Simulation summary

Within r²SCAN+rVV10, a shorted capacitor of monoclinic (P21/c) Hf0.5Zr0.5O2 (001) between RuAl(110) electrodes (8 cation planes thick, ordered alloy, clamped to the polar phase's lattice, twofold axis a along the polar phase's long axis, CsCl-type RuAl strained to fit the film, abrupt single-domain model, at the wider of its two interfaces) (remark: not checked against measurements) is found to have an areal density of contacts between zirconium in the film and ruthenium in the electrode of 6.3 per nm², a minimum Zr(film)–Ru(electrode) interatomic distance d_min of 3.03 angstrom, a mean contact distance between the film's zirconium and the electrode's ruthenium atoms of 3.22 angstrom, an areal density of contacts between zirconium in the film and aluminum in the electrode of 3.8 per nm², a minimum Zr(film)–Al(electrode) interatomic distance d_min of 3.22 angstrom and a mean contact distance between the film's zirconium and the electrode's aluminum atoms of 3.26 angstrom.